compound, system, functional, remark, result
"CH2CHCH2* on Si-terminated RhSi(011) (MnP prototype, b < a < c) at a preadsorbed Si coverage of 15.2 nm⁻²", cell cross-section 1.58 nm^2, r2SCAN+rVV10//rev-vdW-DF2, the same calculation in rev-vdW-DF2 missed its lab check on clean surfaces, formation energy (against CH4(g) and H2(g)) 2.07 eV; change in adsorption energy from the clean surface (positive if weaker) -0.31 eV
Si substituting for Hf near the a-HfO2/a-In3GaZn2O8 interface, "0.2 Å into the amorphous In3GaZn2O8 from interface 1, at a site bonded to 6 O, Fermi level at the VBM of amorphous In3GaZn2O8, against Si and hcp Hf", r2SCAN, one site in one model; includes a wider rearrangement of the stack; not checked against measurements, formation energy (charge 0) 2.87 eV
F_O in amorphous In-Ga-Zn-O (In:Ga:Zn = 2:1:3), "on a threefold O site with Zn (1.88, 1.92 Å) and In (2.04 Å) neighbors in the defect-free host, Fermi energy at the conduction band edge, with respect to ½F2 and ½O2", HSE06, a learned potential made the glass; not checked against measurements; one site in one model; includes a lasting rearrangement of the glass, formation energy (charge +1) -1.19 eV
Al vacancy near the interface of SiO2 on the polar faces of Al0.25Ga0.75N, "3.1 Å into the Al0.25Ga0.75N from interface 1, the metal face, (0001), of Al0.25Ga0.75N against SiO2, at a site bonded to 4 N, Fermi level at the VBM of Al0.25Ga0.75N, against fcc Al", HISS, one site in one model; a hybrid's energy for a metal is a doubtful reference; not checked against measurements, formation energy (charge 0) 9.14 eV; formation energy (charge -1) 10.87 eV
amorphous indium gallium oxide (1:2 In:Ga) with one O replaced by Cl, "replacing O that was bonded to Ga at 1.88, 1.94, 2.03 and 2.07 Å, Fermi energy at the conduction band edge, with respect to ½Cl2 and ½O2", r2SCAN, a learned potential made the glass; not checked against measurements; one site in one model; includes a lasting rearrangement of the glass, formation energy (charge +1) 2.68 eV
SiH2I adsorbed on the Ru/Si-terminated (110) facet of RuSi with CsCl-type structure at an Cl precoverage of 7.2 per nm², cell cross-section 0.97 nm^2, rev-vdW-DF2, "this method missed its lab check on clean surfaces; the surface itself rearranges; the layer rearranges into a higher form than its reference, and a lower one may exist", "formation energy (against SiH4(g), HI(g) and H2(g)) -1.56 eV; change in adsorption energy from the clean surface (positive if weaker) 0.75 eV"
H interstitial near the interface of a-SiO2 and the (010) face of β-phase Ga2O3, "2.1 Å into the β-Ga2O3 from interface 2, bonded to 1 O at charge +1, bonded to 1 O at charge -1, Fermi level at the VBM of β-Ga2O3, against H2 molecules", HISS, "one site in one model; the H stays a proton, with its electrons on the stack's own atoms; not checked against measurements", formation energy (charge -1) 5.35 eV
As_Ga centre near the interface of HfO2-capped GaAs(110), "1.1 Å into the GaAs from interface 2, the lower (110) face of GaAs against HfO2, at a site bonded to 3 As + 1 O, Fermi level at the VBM of GaAs, against grey As and α-Ga", HSE06, one site in one model; a hybrid's energy for a metal is a doubtful reference; not checked against measurements, formation energy (charge +2) 2.06 eV; formation energy (charge +1) 2.32 eV; formation energy (charge 0) 2.21 eV
carbon interstitial close to the amorphous Al2O3/amorphous InGaZn4O7 interface, "5.7 Å into the amorphous InGaZn4O7 from interface 2, bonded to 3 O at charge +4, bonded to 1 In + 2 O at charge +2, Fermi level at the VBM of amorphous InGaZn4O7, against graphite", r2SCAN, one site in one model; includes a wider rearrangement of the stack; not converged with the cell's size; an unsure charge correction; its depth differs with its charge; not checked against measurements, formation energy (charge +4) -3.76 eV
Hf(cyclo[CCHCHCHCH])(NH)Cl adsorbed on Hf/N-terminated HfN(100), -, optB88-vdW//rev-vdW-DF2, the same calculation in rev-vdW-DF2 missed its lab check, "formation energy (against Hf(s), CH4(g), HCl(g), NH3(g) and H2(g)) -0.14 eV"
O at an interstitial site in amorphous In-Zn oxide (In:Zn = 5:1 at. ratio), "at a site where it rests at charge 0 as a peroxide ion, with O bonded to Zn at 2.02 Å, Zn at 2.04 Å, In at 2.26 Å, and O bonded to In at 2.14 Å, In at 2.15 Å, Fermi level at the conduction band minimum, against ½O2", HISS, "a learned potential made the glass; not checked against measurements, and a related check on crystals missed; one site in one model; includes a lasting rearrangement of the glass", formation energy (charge 0) 0.94 eV; formation energy (charge -2) -1.38 eV
AlH(N(CH3)2) adsorbed on Al-terminated D023-ZrAl3(110), -, RPBE//rev-vdW-DF2, the same calculation in rev-vdW-DF2 missed its lab check, "formation energy (against Al(s), CH4(g), NH3(g) and H2(g)) 1.41 eV"
CH3C(CH2)N adspecies on the Al termination of NiAl(100), -, rev-vdW-DF2, this method missed its lab check, "formation energy (against CH4(g), NH3(g) and H2(g)) 1.10 eV"
V_Ga near the interface of SiO2 on the polar faces of GaN, "0.6 Å into the GaN from interface 1, the Ga face, (0001), of GaN against SiO2, at a site bonded to 3 N + 1 O, Fermi level at the VBM of GaN, against α-Ga", HSE06, one site in one model; includes a wider rearrangement of the stack; not converged with the cell's size; a hybrid's energy for a metal is a doubtful reference; not checked against measurements, formation energy (charge +3) 0.85 eV
atomic H adsorbed on Al/Rh-terminated RhAl(110) precovered with 3.0 CH2CHCH2 per nm², cell cross-section 1.01 nm^2, optB88-vdW//rev-vdW-DF2, the same calculation in rev-vdW-DF2 missed its lab check on clean surfaces, formation energy (against H2(g)) -0.44 eV; change in adsorption energy from the clean surface (positive if weaker) -0.01 eV
oxygen interstitial close to the amorphous HfO2/amorphous SiO2 interface, "d = 4.0 Å from interface 1 into a-SiO2, bonding: 2 O (q = +2), 3 Hf (q = -2), E_F = VBM of a-HfO2, reference: molecular O2", HISS, one site in one model; the defect moves or rebonds away from this site; its depth differs with its charge; not checked against measurements, formation energy (charge -1) 4.05 eV
N vacancy in the interfacial region of pseudomorphic Al0.5Ga0.5N on GaN(0001), "4.2 Å into the GaN from interface 1, the Ga face, (0001), of GaN against Al0.5Ga0.5N, at a site bonded to 4 Ga, Fermi level at the VBM of GaN, against N2 molecules", HISS, one site in one model; not checked against measurements, formation energy (charge +3) -0.71 eV; formation energy (charge +2) 0.22 eV; formation energy (charge +1) 1.08 eV; formation energy (charge 0) 4.70 eV; formation energy (charge -1) 8.37 eV
F-precovered Ru(0001) (11.8 F per nm²) with adsorbed NH2, cell cross-section 1.02 nm^2, optB88-vdW//rev-vdW-DF2, the same calculation in rev-vdW-DF2 missed its lab check on clean surfaces, formation energy (against NH3(g) and H2(g)) -0.38 eV; change in adsorption energy from the clean surface (positive if weaker) 0.36 eV
SiHCl2 surface species on the mixed Co–Si termination of CoSi(100) with cyclopentadienyl (Cp) preadsorbed at an areal density of 1.9 nm⁻², cell cross-section 1.56 nm^2, r2SCAN+rVV10//rev-vdW-DF2, the same calculation in rev-vdW-DF2 missed its lab check on clean surfaces; the slab's lower magnetic state isn't used, "formation energy (against HCl(g), SiH4(g) and H2(g)) -3.48 eV"
CHCCHC on the (100) surface of rhodium, -, optB88-vdW//rev-vdW-DF2, the same calculation in rev-vdW-DF2 missed its lab check, formation energy (against CH4(g) and H2(g)) 3.97 eV
oxygen interstitial in low-density a-InGaZnO4 with a density of 5.53 g cm⁻³, "at a site where it rests at charge 0 as a peroxide ion, with O bonded to Ga at 1.86 Å, and O bonded to Zn at 2.12 Å, Zn at 2.14 Å, In at 2.22 Å, Fermi level at the conduction band minimum, against ½O2", r2SCAN, "a learned potential made the glass; not checked against measurements, and a related check on crystals missed; a single hole may be bound too weakly; one site in one model", formation energy (charge -1) -0.21 eV
near-interfacial interstitial C in a stack of nitrided SiO2 on the polar faces of 4H-SiC, "0.6 Å into the amorphous SiO2 from interface 2, the C face, (000-1), of 4H-SiC against nitrided SiO2, bonded to 2 C at charge +2, bonded to 1 C + 3 Si at charge -2, Fermi level at the VBM of 4H-SiC, against graphite", HSE06, one site in one model; includes a wider rearrangement of the stack; its rebonding leaves an atom further out short of a bond; the defect moves or rebonds away from this site; not converged with the cell's size; not checked against measurements, formation energy (charge 0) 0.99 eV
CHCHCHCHCHC adsorbed on Pt(111), -, optB88-vdW//rev-vdW-DF2, the same calculation in rev-vdW-DF2 missed its lab check, formation energy (against CH4(g) and H2(g)) 5.92 eV
interstitial O near the interface of amorphous Al2O3 on amorphous In3GaZn2O8, "2.7 Å into the amorphous In3GaZn2O8 from interface 1, bonded to 1 In + 1 O + 1 Zn at charge +1, bonded to 2 Ga + 1 In at charge -2, Fermi level at the VBM of amorphous In3GaZn2O8, against O2 molecules", r2SCAN, one site in one model; its depth differs with its charge; not checked against measurements, formation energy (charge +1) 0.39 eV